| Crystal | System | Theory | Remark | Result |
|---|---|---|---|---|
| a (111) superlattice of perovskite CaTiO3 and CaHfO3 | 2 and 2 cation planes in turn, stress-free, space group Pc | HSE06 on r2SCAN+rVV10 geometries | not checked against measurements | calculated band gap 4.51 eV |
| an antiparallel bilayer of CdI2-type ZnCl2 on PtS2 in AbC BaC stacking | sites lettered from the bottom, anions in capitals, strained to a common lattice | HSE06 on r2SCAN+rVV10 geometries | not checked against measurements | calculated band gap 2.68 eV |
| wurtzite ZnO with Mn on 16.7% of the cation sites | stress-free, one quasi-random Zn40Mn8O48 cell, lowest unconstrained path found for polarization reversal in 48 formula units | r2SCAN+rVV10 | a structure has almost no gap, so the k-mesh may be too coarse; an electronic state is unsure | calculated band gap (at the transition state) 0.01 eV |
| wz-ZnO with a cation-site Cd concentration of 25% | (0001)-oriented film at +3% biaxial strain, single Zn36Cd12O48 special quasirandom structure, lowest unconstrained polarization-switching path found for 48 formula units | HSE06 on r2SCAN+rVV10 geometries | - | calculated band gap (at the transition state) 2.08 eV |
| Li-B codoped zincblende ZnO with 25% and 25% of the cations replaced, respectively | zero stress, one Zn24Li12B12O48 special quasirandom structure (SQS) | HSE06 on r2SCAN+rVV10 geometries | this method missed its lab check | calculated band gap (counting any defect levels) 3.22 eV |
| monoclinic (P21/c) HfO2 with Ag on 6.25% of the cation sites and compensating vacancies on 4.69% of the O sites | stress-free, one quasi-random Hf30Ag2O61 cell | HSE06 on r2SCAN+rVV10 geometries | not checked against measurements | calculated band gap (counting any defect levels) 3.84 eV |
| vacancy-compensated Si-doped Al0.75Sc0.25N in the layered hexagonal phase, kept flat, with 6.25% Si and 2.08% vacancies per cation site | in-plane lattice fixed to that of wurtzite (0001) at +1% biaxial strain, one Al32Sc12Si3N48 special quasirandom structure | LDA | the same calculation in HSE06 missed its lab check | calculated band gap (counting any defect levels) 1.71 eV |
| Zn-Ge codoped zincblende GaN with 25% and 25% of the cations replaced, respectively | zero stress, one Ga24Zn12Ge12N48 special quasirandom structure (SQS) | HSE06 on r2SCAN+rVV10 geometries | this method missed its lab check | calculated band gap (counting any defect levels) 2.00 eV |
| (Sr, Zr) co-substituted perovskite BaTiO3 (1 Sr on Ba sites and 1 Zr on Ti sites per 8 formula units) | single SQS, zero stress, space group R3m | DD-PBE0 on r2SCAN+rVV10 geometries | not checked against measurements | calculated band gap 4.03 eV |
| wurtzite AlN with 8.33% Zn and 8.33% Zr on the cation sublattice | (0001)-oriented film at -2% biaxial strain, single Al40Zn4Zr4N48 special quasirandom structure, lowest unconstrained polarization-switching path found for 48 formula units | HSE06 on r2SCAN+rVV10 geometries | - | calculated band gap (at the transition state) 3.48 eV |
| tetragonal (P42/nmc) ZrO2 co-doped with 3.12 at.% Mg and 6.25 at.% Ta (cation basis) | zero stress, one Zr29Ta2MgO64 special quasirandom structure (SQS) | HSE06 on r2SCAN+rVV10 geometries | not checked against measurements | calculated band gap (counting any defect levels) 5.55 eV |
| antipolar orthorhombic (Pbca) ZrO2 with Al on 6.25% of the cation sites and Ta on 6.25% of the cation sites | clamped to the polar phase's (001) plane at +2% biaxial strain, in its own lowest orientation, one quasi-random Zr28Al2Ta2O64 cell | LDA | not checked against measurements | calculated band gap (counting any defect levels) 3.44 eV |
| wurtzite ZnO with Ga on 12.5% of the cation sites and compensating vacancies on 6.25% of the cation sites | stress-free, one quasi-random Zn39Ga6O48 cell | HSE06 on r2SCAN+rVV10 geometries | this method missed its lab check | calculated band gap (counting any defect levels) 2.51 eV |
| tetragonal (P42/nmc) HfO2 with Ho on 18.8% of the cation sites and compensating vacancies on 4.69% of the O sites | stress-free, one quasi-random Hf26Ho6O61 cell | HSE06 | not checked against measurements; the tetragonal cell is distorted, and is tetragonal only on average; nearer to cubic than to tetragonal; 4f levels left out | calculated band gap (counting any defect levels) 5.89 eV |
| wurtzite AlN with Hf on 6.25% of the cation sites and compensating vacancies on 2.08% of the cation sites | (0001) film at -3% biaxial strain, one quasi-random Al44Hf3N48 cell | r2SCAN | the same calculation in HSE06 missed its lab check | calculated band gap (counting any defect levels) 3.17 eV |
| polar orthorhombic (Pca21) HfO2 with Sr on 6.25% of the cation sites and compensating vacancies on 3.12% of the O sites, with the dopants filling adjacent cation planes in turn, normal to the polar phase's c axis | stress-free, Hf30Sr2O62 cell, uniform polarization reversal with oxygen crossing the cation planes, through Pbcm | HSE06 on r2SCAN+rVV10 geometries | - | calculated band gap (at the transition state) 4.86 eV |
| polar orthorhombic (Pca21) HfO2 with Gd on 6.25% of the cation sites and compensating vacancies on 1.56% of the O sites | Hf30Gd2O63 SQS (one configuration), (001) film strained biaxially by +3%, collective polarization reversal, anions crossing the cation planes, Pbcm-mediated | HSE06 on r2SCAN+rVV10 geometries | 4f levels left out | calculated band gap (at the transition state) 4.51 eV |
| antipolar o-HfO2 (Pbca) with 6.25% Ca cation substitution compensated by 3.12% vacancies on the O sublattice | in-plane lattice fixed to the polar phase's (001) plane at +2% biaxial strain, most stable orientation of this phase, one Hf30Ca2O62 special quasirandom structure | r2SCAN | not checked against measurements | calculated band gap (counting any defect levels) 4.27 eV |
| Sr4Ti3O10 in the Ruddlesden-Popper structure with lanthanum on strontium sites and scandium on titanium sites (2 La and 2 Sc in 2 formula units) | energetically preferred among sampled configurations, mechanically free, P1 structure | r2SCAN+rVV10 | not checked against measurements; the Ruddlesden-Popper cell can't hold tilts that may lower it | calculated band gap 2.47 eV |
| perovskite-phase BaZrO3 with 1 yttrium and 1 tantalum co-substituted for zirconium in every 8 formula units | space group P4/m, lowest-energy configuration sampled, fully relaxed at zero pressure | r2SCAN+rVV10 | not checked against measurements | calculated band gap 3.37 eV |
| orthorhombic Pca2₁ ZrO2 | film orientation (101), 0% biaxial strain, lowest unconstrained path located for switching 32 formula units | HSE06 on r2SCAN+rVV10 geometries | - | calculated band gap (at the transition state) 5.85 eV |
| wurtzite ZnO with Li on 16.7% of the cation sites and Al on 16.7% of the cation sites | stress-free, one quasi-random Zn32Li8Al8O48 cell | HSE06 on r2SCAN+rVV10 geometries | this method missed its lab check | calculated band gap (counting any defect levels) 2.64 eV |
| (001)-oriented SrTiO3/LaScO3 perovskite superlattice | 1/1 periodicity in cation planes, stress-free cell of Pc symmetry | r2SCAN+rVV10 | not checked against measurements | calculated band gap 2.64 eV |
| (110)-oriented SrTiO3/SrZrO3 perovskite superlattice | 3 + 1 cation layers per period, relaxed at zero stress, P21 | HSE06 on r2SCAN+rVV10 geometries | not checked against measurements | calculated band gap 3.84 eV |